DFT results

With PBEsol on HSE06 geometries, we obtain for a Si dangling bond (backed by three Si, a model of the Pb1 centre) (charge +1; 1.4 Å into the Si from the interface; nearest its centre are Si at 0.0 Å, Si at 2.3 Å and Si at 2.3 Å) in a stack of SiO2/Si(001) interface at a compressive biaxial strain of 1.5% (remark: atoms' shifts narrowly missed their lab check; one small model of the interface) a defect-induced initial-state ΔEB(Si 2p) for one atom at a distance of 0.0 Å from the defect center of 1.34 eV, an initial-state ΔBE(Si 2p) due to the defect (single atom, lower ΔBE of 2 site types 2.3 Å from defect center) of 0.51 eV, a defect-induced initial-state Si 2p binding-energy shift for one atom 2.3 Å from the defect center (higher-valued of 2 site types at that distance) of 0.63 eV, a defect-induced initial-state ΔEB(Si 2p) for one atom at a distance of 2.4 Å from the defect center of 0.56 eV, a defect-induced initial-state ΔEB(Si 2p) for one atom at a distance of 3.1 Å from the defect center of 0.58 eV and a defect-induced initial-state ΔEB(O 1s) for one atom at a distance of 3.2 Å from the defect center of 0.39 eV.